{"formula": "tetragonal Ge2N4Si", "sg": "I-42d", "case": "(100) biaxial strain, ε = -1.5%", "xc": "DFT (r2SCAN)", "length of lattice vector c [Å]": 6.515, "density [g/cm³]": 5.161, "mean nearest-neighbour distance [Å]": 1.763, "min. Si–1NN distance [Å]": 1.730, "maximum first-shell bond length around silicon [Å]": 1.734, "ε⊥ (normal to the (100) plane) [%]": 1.635}
{"formula": "hexagonal Nb-Cu compound NbCu", "sg": "P63/mmc", "xc": "PET-OMat-S (machine-learned potential)", "c44 [GPa]": 59.16, "isotropic Poisson ratio (VRH)": 0.404}